Calculated properties

freestanding Hf$_{0.5}$Zr$_{0.5}$O$_{2}$ membrane with (011) faces and 8 cation layers, derived from the monoclinic P21/c polymorph, alternating Hf and Zr planes, 1 HCl adsorbed per 38 Å² cell on each surface by r2SCAN+rVV10 (remark: not checked against measurements; sensitive to the arrangement of H) -> average bond length in cation layer 1 from the surface with the higher vacuum level 2.137 Å, average bond length in cation layer 2 from the surface with the higher vacuum level 2.132 Å, average bond length in cation layer 3 from the surface with the higher vacuum level 2.131 Å, average bond length in cation layer 4 from the surface with the higher vacuum level 2.131 Å, average bond length in cation layer 5 from the surface with the higher vacuum level 2.131 Å, average bond length in cation layer 6 from the surface with the higher vacuum level 2.130 Å
free-standing α-Ga$_{2}$O$_{3}$ in the corundum structure (R$\bar{3}$c, (11$\bar{2}$0) slab, thickness = 4 cation layers), indices in the a, b, c = 5.0, 5.0, 13.4 Å setting, adsorbate-free by r2SCAN+rVV10 (remark: not checked against measurements) -> ⟨d$_{bond}$⟩ in cation layer 1 from the surface (both faces averaged) 1.930 Å, ⟨d$_{bond}$⟩ in cation layer 2 from the surface (both faces averaged) 1.966 Å